DFT results

Q: What does r²SCAN give for Sr₃In₂Ge in Cmcm?
A: The r²SCAN work of adhesion W_ad with MgO(001) is 0.24 J m⁻², the r2SCAN interfacial energy with MgO(001) is 1.25 J m⁻² and the wetting ratio on MgO(001) (r2SCAN) is 0.30.

Q: What does r²SCAN+rVV10 with HSE06 band edges give for a cubic BP(110)/hexagonal BeO(11-20) stack?
A: The ΔE_v (BP relative to BeO) is 2.73 eV and the ΔE_c (BP relative to BeO) is -4.91 eV.

Q: What does r²SCAN+rVV10 with HSE06 band edges give for monolayer PdSe2 on Ag(100) (remark: this method failed a lab check: a barrier's change between two contacts, against spectra)?
A: The n-SBH is 0.647 eV and the p-SBH is 1.60 eV.

Task: estimate the r²SCAN result for Ti₅Nb in Cm.
Answer: magnetic moment per atom 0.00 μB/atom

Q: What does r²SCAN+rVV10 give for fcc Al(100)/orthorhombic LaYO₃(100)?
A: The minimum interfacial distance is 1.81 Å and the dipole-induced potential shift at the interface is 2.47 eV.

Q: What does r²SCAN give for YZr₅N₆ in C2/m?
A: The ΔH_f is -1.94 eV atom⁻¹.

Task: estimate the r²SCAN+rVV10 result for bcc Cr(111)/orthorhombic BaCu₂Se₂(101).
Answer: minimum interfacial distance 2.46 Å and dipole-induced potential shift at the interface -0.358 eV

Q: What does r²SCAN+rVV10 give for α-Mg₃Sb₂(0001)/cubic BaF₂(111)?
A: The interface separation energy is 1.13 J m⁻², the minimum interfacial distance is 1.99 Å and the dipole-induced potential shift at the interface is 1.61 eV.

Task: estimate the r²SCAN+rVV10 with HSE06 band edges result for an orthorhombic MoO₃(100)/cubic InAs(110) stack, fit 2.
Answer: ΔE_v (MoO₃ relative to InAs) -2.42 eV and ΔE_c (MoO₃ relative to InAs) 0.494 eV

Task: estimate the r²SCAN+rVV10 result for Ni(111) on ZrSiO4(101) (zircon structure).
Answer: interfacial separation 2.08 Å

Task: estimate the r²SCAN+rVV10 result for Fm-3m K2PdCl6(111) on P63mc ZnO(0001)B, fit 2.
Answer: interface separation energy 0.880 J m⁻² and minimum interfacial distance 2.41 Å

Q: What does r²SCAN+rVV10 give for orthorhombic Pd₃Te₂(010)/cubic CdTe(110) (remark: this method failed a lab check: work of separation)?
A: The interface separation energy is 0.807 J m⁻².

Q: What does r²SCAN+rVV10 give for β-ZrMo₂O₈(001)/tetragonal BaTiO₃(110)?
A: The interface separation energy is 1.23 J m⁻², the minimum interfacial distance is 1.85 Å and the dipole-induced potential shift at the interface is 0.918 eV.

Q: What does r²SCAN+rVV10 with HSE06 band edges give for a tetragonal NbAs(101)/tetragonal ZrO₂(101) Schottky contact, fit 3 (remark: this method failed a lab check: a barrier's change between two metals on one substrate)?
A: The n-SBH is 1.53 eV and the p-SBH is 4.16 eV.

Q: What does r²SCAN+rVV10 give for cubic MgPd(100)/hexagonal CdS(11-20)?
A: The minimum interfacial distance is 2.40 Å and the dipole-induced potential shift at the interface is -0.248 eV.

Q: What does r²SCAN+rVV10 with HSE06 band edges give for Pm-3m YZn(100) on I4/mmm Ba4As2O(001) (remark: this method failed a lab check: a barrier's change between two metals on one substrate)?
A: The n-SBH is 0.667 eV and the p-SBH is 0.466 eV.